First-principles data

ωB97M-V without VV10//ωB97X-D3(BJ) run on gaseous AlHBr2, name: dibromohydridoaluminium finished: magnitude of the dipole moment = 0.93 D
ωB97M-V without VV10//ωB97X-D3(BJ) run on gaseous Cr(OH), name: hydroxochromium finished: magnitude of the dipole moment = 3.02 D
ωB97X-D3(BJ) run on gaseous Pt(SiHCl2)(MeCp)(CH3)2 finished: permanent electric dipole moment (μ) = 3.77 D
scalar-relativistic r²SCAN run on an isolated pair of neutral Nb and Pd atoms, lowest electronic state found, positive if the Pd end is positive finished: μ(R = 0.3 Å) = 0.87 D, μ(R = 0.35 Å) = -3.23 D, μ(R = 0.4 Å) = -0.68 D, μ(R = 0.45 Å) = -2.12 D, μ(R = 0.5 Å) = -2.04 D, μ(R = 0.6 Å) = -3.22 D
ωB97X-D3(BJ) run on gaseous IrH(SiHCl2)(C2H4)Cp finished: permanent electric dipole moment (μ) = 5.26 D
ωB97M-V without VV10//ωB97X-D3(BJ) run on gaseous SiF2(OSiMe3), name: difluoro(trimethylsiloxo)silicon finished: magnitude of the dipole moment = 2.61 D
PBE0-D3(BJ) run on gaseous GaH2F finished: magnitude of the dipole moment = 2.35 D, energy of the highest-lying occupied molecular orbital = -9.00 eV, calculated E_LUMO − E_HOMO = 7.35 eV, vibrational zero-point energy = 39.8 kJ mol⁻¹, S°_298 = 253 J/(mol K), strongest IR band position (harmonic) = 2047 cm^-1
scalar-relativistic r²SCAN run on free pair of neutral barium and hafnium atoms, lowest electronic state found, positive if the Hf end is positive finished: μ(R = 0.9 Å) = -5.71 D, μ(R = 1 Å) = -4.53 D, μ(R = 1.1 Å) = -3.23 D, μ(R = 1.2 Å) = -2.15 D, μ(R = 1.3 Å) = -1.19 D, μ(R = 1.4 Å) = -1.02 D
ωB97M-V without VV10//ωB97X-D3(BJ) run on gaseous Ir(PF3)2, name: bis(trifluorophosphine)iridium finished: magnitude of the dipole moment = 2.69 D
scalar-relativistic r²SCAN run on free pair of neutral iron and xenon atoms, lowest electronic state found, positive if the Xe end is positive finished: μ(R = 2.2 Å) = 3.75 D, μ(R = 2.4 Å) = 3.52 D, μ(R = 2.6 Å) = 3.17 D, μ(R = 2.8 Å) = 2.73 D, μ(R = 3 Å) = 2.25 D, μ(R = 3.25 Å) = 1.67 D
scalar-relativistic r²SCAN run on free pair of neutral niobium and xenon atoms, lowest electronic state found, positive if the Xe end is positive finished: μ(R = 2.4 Å) = 1.05 D, μ(R = 2.6 Å) = 1.45 D, μ(R = 2.8 Å) = 1.66 D, μ(R = 3 Å) = 1.68 D
scalar-relativistic r²SCAN run on free pair of neutral cobalt and barium atoms, lowest electronic state found, positive if the Ba end is positive finished: μ(R = 0.3 Å) = 0.96 D, μ(R = 0.35 Å) = 1.06 D, μ(R = 0.4 Å) = -0.39 D, μ(R = 0.45 Å) = -0.07 D, μ(R = 0.5 Å) = 0.11 D, μ(R = 0.6 Å) = -0.27 D
ωB97M-V without VV10//ωB97X-D3(BJ) run on gaseous La(SiH3)3, name: tris(silyl)lanthanum finished: magnitude of the dipole moment = 2.42 D
PBE0-D3(BJ) run on gaseous Zr(NMe2)3 finished: magnitude of the dipole moment = 0.15 D, energy of the highest-lying occupied molecular orbital = -3.89 eV, calculated E_LUMO − E_HOMO = 3.01 eV, vibrational zero-point energy = 639.4 kJ mol⁻¹, S°_298 = 526 J/(mol K), strongest IR band position (harmonic) = 2968 cm^-1
ωB97X-D3(BJ) run on gaseous TaH2Cp2 finished: permanent electric dipole moment (μ) = 2.57 D
scalar-relativistic r²SCAN run on free pair of neutral vanadium and iridium atoms, lowest electronic state found, positive if the Ir end is positive finished: μ(R = 1.3 Å) = -0.09 D, μ(R = 1.4 Å) = -0.29 D, μ(R = 1.5 Å) = -0.45 D, μ(R = 1.6 Å) = -0.69 D, μ(R = 1.8 Å) = -1.87 D
scalar-relativistic r²SCAN run on free pair of neutral zinc and lutetium atoms, lowest electronic state found, positive if the Lu end is positive finished: μ(R = 1.4 Å) = 2.66 D, μ(R = 1.5 Å) = 2.68 D, μ(R = 1.6 Å) = 2.68 D, μ(R = 1.8 Å) = 2.68 D, μ(R = 2 Å) = 2.72 D, μ(R = 2.2 Å) = 0.45 D
ωB97M-V without VV10//ωB97X-D3(BJ) run on gaseous Rh(NH2)2, name: diamidorhodium finished: magnitude of the dipole moment = 1.42 D
PBE0-D3(BJ) run on gaseous Ga(iPrCp)3 finished: magnitude of the dipole moment = 0.58 D, energy of the highest-lying occupied molecular orbital = -5.97 eV, calculated E_LUMO − E_HOMO = 5.30 eV, vibrational zero-point energy = 1322.3 kJ mol⁻¹, S°_298 = 734 J/(mol K), strongest IR band position (harmonic) = 878 cm^-1
ωB97M-V without VV10//ωB97X-D3(BJ) run on gaseous Se(OMe)2, name: dimethoxoselenium finished: magnitude of the dipole moment = 0.54 D
ωB97M-V without VV10//ωB97X-D3(BJ) run on gaseous TeI, name: tellurium monoiodide finished: magnitude of the dipole moment = 0.52 D
ωB97X-D3(BJ) run on gaseous MoO(SiH2ClO)Br2Cl finished: permanent electric dipole moment (μ) = 2.91 D
scalar-relativistic r²SCAN run on free pair of neutral boron and bromine atoms, lowest electronic state found, positive if the Br end is positive finished: μ(R = 0.9 Å) = 4.39 D, μ(R = 1 Å) = 4.82 D, μ(R = 1.1 Å) = 4.92 D, μ(R = 1.2 Å) = 4.85 D, μ(R = 1.3 Å) = 4.66 D, μ(R = 1.4 Å) = 4.35 D
ωB97X-D3(BJ) run on gaseous RhH(SiHCl2)Cp(CO) finished: permanent electric dipole moment (μ) = 4.18 D